Calculated properties

PBEsol on HSE06 geometries run on alpha-Al2O3 (space group R-3c), Ca on Al's site next to Hf on Al's site, charge -1, spin 1/2, about C3 symmetry, nucleus: O with 4 Al at 1.86 to 1.98 Å, 3.41 Å from the atom with the most spin, mean of 3 alike finished: ¹⁷O A_iso = -17.1 MHz, A_dip(¹⁷O) (A∥ = A_iso + 2A_dip) = -0.82 MHz, quadrupolar coupling constant χ of oxygen-17 = 2.10 MHz, Voronoi spin population of the atom = 0.019 electrons
r2SCAN on r2SCAN+rVV10 geometries run on hydroxylated hexagonal La2O3(0001) (10.0 OH/nm²), surface O atom (bonded to 3 La, and to Hf of the adsorbate; 0.7 Å below the adsorbate-free surface's top heavy atom) beside intact adsorbed HfCl4, 0.83 nm⁻² coverage (remark: one of several forms of this termination; the surface is metastable, as it has a lower form; a bond of the surface opens) finished: ground-state partial charge on O from Bader analysis = -1.32 e
HSE06 (partly with r2SCAN force constants) + T-matrix and Boltzmann transport run on 4H-SiC, nitrogen at an interstitial site (N_i), 4H polytype, -1 charge state, defect concentration 1×10²⁰ cm⁻³, free-carrier scattering neglected (remark: the same calculation in r2SCAN missed its lab check on dopants that give free carriers; the defect's scattering is probably a little low; from a small supercell, whose images affect the defect strongly) finished: phonon thermal conductivity normal to the c-axis at 300 K = 185 W/mK, phonon thermal conductivity parallel to the c-axis at T = 300 K = 169 W/mK
rev-vdW-DF2 run on MoCl2* → MoCl* + Cl* on the Si-terminated Mo5Si3(110) surface (remark: the barrier may be too low, as DFT didn't follow the whole path) finished: molybdenum-chlorine distance in the activated complex (bond being broken) = 3.25 Å, magnitude of the TS imaginary frequency with the slab atoms held fixed = 108 cm^-1, net Bader charge of the adsorbate at the transition state = -0.52 e, ΔE_ZPE‡ for the forward reaction = -0.02 eV
r2SCAN-D4//ωB97X-D3(BJ) run on Sn(N(CH3)2)4(g) + CH3OH(g) → Sn(N(CH3)2)3(CH3O)(g) + HN(CH3)2(g) finished: ΔH_rxn at 298 K = -30.5 kJ mol⁻¹
binary-encounter-Bethe (BEB) theory on G0W0 levels//ωB97X-D3(BJ) run on gaseous Bi(vinyl)3, name: trivinylbismuth (remark: not checked against measurements) finished: total electron-impact ionization cross section Q_ion(10 eV) = 0.336 Å², total electron-impact ionization cross section Q_ion(12 eV) = 2.04 Å², total electron-impact ionization cross section Q_ion(15 eV) = 4.81 Å², total electron-impact ionization cross section Q_ion(20 eV) = 9.65 Å², total electron-impact ionization cross section Q_ion(30 eV) = 16.3 Å², total electron-impact ionization cross section Q_ion(50 eV) = 20.9 Å²
rev-vdW-DF2 run on single chlorine adatom on a bare InP(110) surface (remark: not checked against measurements) finished: adatom adsorption energy E_ads (gas-phase atom as zero, negative if bound) = -2.435 eV
ωB97M-V/SMD//B3LYP-D4 run on TS1 for cleavage of the Si–N bond of Si(OH)3–NHSi(NH2)3 (silicon nitride cluster model) by aqueous HF, 3 further explicit waters, etchant at 1 mol/L, associative path; at this point: Si-F forms finished: Wiberg bond index (WBI) for the Si-N bond to the departing group = 0.52, q_IAO(central Si) = 1.88 e, intrinsic atomic orbital (IAO) charge of the departing nitrogen = -0.95 e, WBI of the forming Si–F bond = 0.19
LAK with a full core hole on r2SCAN geometries run on amorphous In-Ga-Zn oxide (In:Ga:Zn = 3:1:2), O atom (of a hydroxyl; neighbours Zn at 1.88 Å (which has 4 O), Zn at 1.97 Å (5 O); H at 0.972 Å; 0.97 Å from the defect) at interstitial H (charge +1; as a hydroxyl; nearest metals Zn at 2.3 Å, Zn at 2.5 Å, Zn at 2.8 Å, Ga at 3.1 Å and Zn at 3.1 Å), 1 eV broadening, energy scale calibrated to ZnO's measured peak (remark: not checked against measurements; a learned potential made the glass) finished: X-ray absorption cross section at the single peak of the oxygen K edge = 1.56 Mb
DFT-PBEsol run on polar Pca2₁ ZrO2 with cation-site fractions of 6.25% Ca and 6.25% Mo, no applied stress, one quasirandom Zr28Ca2Mo2O64 supercell, single-domain homogeneous reversal, Pbcm-mediated, O crossing from one side of the cation planes to the other (remark: the same calculation in r2SCAN+rVV10 missed its lab check; real films switch at far lower fields) finished: Ec,int from the path's maximum slope, forward direction = 14.5 MV/cm, theoretical intrinsic coercivity from the steepest slope of the polarization-reversal path, backward = 14.0 MV/cm
HSE06 ΔSCF on r2SCAN+rVV10 geometries run on ZrO2(-111) (monoclinic, hydroxylated, bridging OH at 4.5 nm⁻²), C atom (bonded to 3 H and N; C-N 1.45 Å) of intact adsorbed Zr(NMe2)4, 0.75 nm⁻² coverage (remark: its lab check passed, but had no case like this; a bond of the surface opens) finished: C 1s BE (vs. E_vac of the adsorbate-free surface, one-point calibration to experiment) = 290.56 eV
rev-vdW-DF2 run on reaction Ru(C2H5)Cp(CO)2* → Ru(C2H5)(CO)2* + (Cp)* on Ru(0001) precovered with 7.5 CO per nm², supercell area of 1.59 nm² (remark: this method missed its lab check on clean surfaces' barriers; DFT didn't follow the whole path) finished: activation barrier relative to the adsorbed reactant = 1.68 eV, transition-state energy relative to the gas-phase reactant = -0.81 eV
rev-vdW-DF2 with HSE06 band edges run on wurtzite CdS (space group P63mc), K on Cd's site, with the pure elements as reservoirs (remark: not converged with the cell's size; not checked against measurements) finished: defect formation enthalpy with the Fermi energy at midgap = 0.69 eV, most stable charge state with the Fermi level at midgap = -1 e
RPBE//rev-vdW-DF2 run on reaction HCOOH* → COOH* + H* on Mo(110) with 1.1 toluene per nm² preadsorbed, supercell area of 1.75 nm² (remark: the barrier may be too high, as the path starts above the reactants' lowest state; the clean surface's cell may differ in width) finished: ETS(covered) − ETS(clean), both relative to the gas phase = -0.02 eV
harmonic transition-state theory on optB88-vdW//rev-vdW-DF2 run on Si3H8(ads) → SiH3SiH2SiH2(ads) + H(ads) on acac-precovered (1.9 nm⁻²) Ni/Si-terminated NiSi(111), 1.54 nm² cell, acac: acetylacetonate (remark: the same calculation in rev-vdW-DF2 missed its lab check on clean surfaces' barriers; an adsorbed state may be short-lived) finished: log10 k_fwd (s⁻¹) at 200 °C = 8.7, log10 k_fwd (s⁻¹) at 300 °C = 9.4, log10 k_fwd (s⁻¹) at 400 °C = 9.9
ωB97M-V/SMD//B3LYP-D4 run on H3O⁺-mediated Si–O bond hydrolysis in Si(OH)2F–OSi(OH)3 (SiO2 cluster model) in aqueous solution, microsolvated with 1 extra H2O, 1 mol·L⁻¹ etchant, associative (via adduct) (remark: this method missed its lab check; no saddle was found, so a constrained structure stands in for it; with so few waters the separated reactants lie too high, so the etchant seems too reactive) finished: relative electronic energy of TS4 (Si–O bond breaking, separated reactants set to zero) = 21.4 kJ mol⁻¹